Formula & Case & Functional & Remark & ¹⁷O quadrupolar coupling constant C_Q [MHz] \\
\hline
amorphous InGaZnO4 & O atom (bonded to 1 In, 1 Ga and 1 Zn; 3.20 Å from the defect) at an O vacancy holding one H (charge +1; as H on metal; the missing O was bonded to 2 Ga and 1 Zn; nearest metals Ga at 1.8 Å, Zn at 2.0 Å, Ga at 2.8 Å, Zn at 3.2 Å and In at 3.3 Å) & LAK on r2SCAN geometries & such values missed their lab check; a learned potential made the glass & 3.95 \\